{"formula": "BaCaPtAl", "sg": "R3m", "xc": "HSE06 hybrid DFT", "remark": "doubtful: it includes the strain energy of another functional's geometry", "formation energy from the elements [eV atom⁻¹]": -0.68}
{"formula": "Na2CdGeTe2Se2", "sg": "C2", "xc": "PET-OMAD-S (machine-learned potential)", "formation energy from the elements [eV atom⁻¹]": -0.53}
{"formula": "SnGe3S8", "sg": "P1", "xc": "GGA-PBEsol", "formation energy from the elements [eV atom⁻¹]": -0.26}
{"formula": "MgNb2Ti", "sg": "P4/mmm", "xc": "r2SCAN-L", "formation energy from the elements [eV atom⁻¹]": 0.12}
{"formula": "VMoSi3Ge", "sg": "Cm", "xc": "MS-PBEl", "remark": "doubtful: it includes the strain energy of another functional's geometry", "formation energy from the elements [eV atom⁻¹]": -0.34}
{"formula": "Rb2AgIrCl6", "sg": "P-3m1", "xc": "r2SCAN meta-GGA", "formation energy from the elements [eV atom⁻¹]": -1.35}
{"formula": "Ag4SiGeTe6", "sg": "Cm", "xc": "GGA-PBEsol", "formation energy from the elements [eV atom⁻¹]": -0.02}
{"formula": "LaPt2Sn2", "sg": "I4/mmm", "xc": "rev-vdW-DF2", "remark": "doubtful: it includes the strain energy of another functional's geometry", "formation energy from the elements [eV atom⁻¹]": -0.81}
{"formula": "BeCd2ZnTe4", "sg": "R3m", "xc": "r2SCAN+D3(BJ)", "remark": "doubtful: it includes the strain energy of another functional's geometry", "formation energy from the elements [eV atom⁻¹]": -0.44}
{"formula": "TiNbRh4Al2", "sg": "Pmm2", "xc": "r2SCAN meta-GGA", "formation energy from the elements [eV atom⁻¹]": -0.68}
{"formula": "In3GaPSb3", "sg": "R3m", "xc": "PET-MAD-S 1.6 (machine-learned potential)", "formation energy from the elements [eV atom⁻¹]": -0.23}
{"formula": "Ta2Zr2GeSi", "sg": "P4mm", "xc": "mBEEF", "formation energy from the elements [eV atom⁻¹]": -0.23}
{"formula": "NaGeH", "sg": "P2_1/m", "xc": "HSE06 hybrid DFT", "formation energy from the elements [eV atom⁻¹]": -0.12}
{"formula": "Au6BSn2", "sg": "Fm-3m", "xc": "GAM", "formation energy from the elements [eV atom⁻¹]": 0.16}
{"formula": "SrSb3", "sg": "C2/m", "xc": "vdW-DF2", "formation energy from the elements [eV atom⁻¹]": -0.44}
{"formula": "Ba5SrO2S4", "sg": "C2/m", "xc": "r2SCAN meta-GGA", "formation energy from the elements [eV atom⁻¹]": -2.49}
{"formula": "BaSr2MgSi2O8", "sg": "P-3m1", "xc": "r2SCAN meta-GGA", "formation energy from the elements [eV atom⁻¹]": -3.27}
{"formula": "InAlGaP3", "sg": "Cc", "xc": "r2SCAN+D3(BJ)-ATM", "remark": "doubtful: it includes the strain energy of another functional's geometry", "formation energy from the elements [eV atom⁻¹]": -0.53}
{"formula": "B4N3P", "sg": "Cm", "xc": "AM05", "remark": "doubtful: it includes the strain energy of another functional's geometry", "formation energy from the elements [eV atom⁻¹]": -0.82}
{"formula": "MgZnTe2", "sg": "P-31m", "xc": "OFR2", "formation energy from the elements [eV atom⁻¹]": -0.52}
{"formula": "hafnium(IV) telluride", "sg": "P6_3mc", "xc": "HSE06 hybrid DFT", "remark": "doubtful: it includes the strain energy of another functional's geometry", "formation energy from the elements [eV atom⁻¹]": -1.00}
{"formula": "Hf4RhIn", "sg": "P4/mmm", "xc": "HSE06 hybrid DFT", "formation energy from the elements [eV atom⁻¹]": -0.48}
{"formula": "barium iron tantalate", "sg": "Fm-3m", "xc": "BLYP", "remark": "not the ground state; doubtful: it includes the strain energy of another functional's geometry", "formation energy from the elements [eV atom⁻¹]": -2.76}
{"formula": "Nb3IrPt2", "sg": "P4/mmm", "xc": "r2SCAN meta-GGA", "formation energy from the elements [eV atom⁻¹]": -0.68}
{"formula": "W2O3", "sg": "P63/mmc", "xc": "vdW-DF-cx", "formation energy from the elements [eV atom⁻¹]": -1.24}
{"formula": "ZrTaSi", "sg": "Imma", "xc": "DFT-LDA", "formation energy from the elements [eV atom⁻¹]": -0.51}
{"formula": "BaPtAuIn", "sg": "R3m", "xc": "AM05", "formation energy from the elements [eV atom⁻¹]": -0.58}
{"formula": "Li2CdSnBr6", "sg": "R3", "xc": "AM05", "formation energy from the elements [eV atom⁻¹]": -1.22}
{"formula": "Nb2W4Mo3", "sg": "P-3m1", "xc": "TM", "remark": "doubtful: it includes the strain energy of another functional's geometry", "formation energy from the elements [eV atom⁻¹]": -0.05}
{"formula": "V2MoCr", "sg": "Fm-3m", "xc": "HSE06 hybrid DFT", "remark": "doubtful: it includes the strain energy of another functional's geometry", "formation energy from the elements [eV atom⁻¹]": 0.19}
{"formula": "Ti2RhPtPb2", "sg": "P-6m2", "xc": "GGA-PBEsol", "formation energy from the elements [eV atom⁻¹]": -0.28}
{"formula": "LiIrGa2", "sg": "Fm-3m", "xc": "optB88-vdW", "remark": "doubtful: it includes the strain energy of another functional's geometry", "formation energy from the elements [eV atom⁻¹]": -0.43}